{"formula": "rhombohedral InAl2", "sg": "R-3m", "xc": "r²SCAN", "enthalpy of formation [eV atom⁻¹]": 0.26}
{"formula": "monoclinic BeZn2CdSeTe3", "sg": "Pm", "xc": "MACE-MPA-0 (machine-learned potential)", "enthalpy of formation [eV atom⁻¹]": -0.48}
{"formula": "orthorhombic ScV3O4Br4", "sg": "Fmm2", "xc": "r²SCAN+D3(BJ)-ATM", "enthalpy of formation [eV atom⁻¹]": -2.34}
{"formula": "cubic perovskite barium metasilicate", "sg": "Pm-3m", "xc": "r²SCAN", "enthalpy of formation [eV atom⁻¹]": -2.72, "experimental value": "BaSiO3 (P212121): formation enthalpy -1618 kJ/mol (298 K)"}
{"formula": "orthorhombic HfTa2C3", "sg": "Immm", "xc": "HSE", "enthalpy of formation [eV atom⁻¹]": -0.88}
{"formula": "trigonal LaPtSb", "sg": "P3m1", "xc": "rev-vdW-DF2", "enthalpy of formation [eV atom⁻¹]": -1.17}
{"formula": "orthorhombic TaSiC2", "sg": "Pmn21", "xc": "r²SCAN", "enthalpy of formation [eV atom⁻¹]": -0.03}
{"formula": "tetragonal AgCuHgGeS4", "sg": "I-4", "xc": "GGA-PBEsol", "enthalpy of formation [eV atom⁻¹]": -0.29}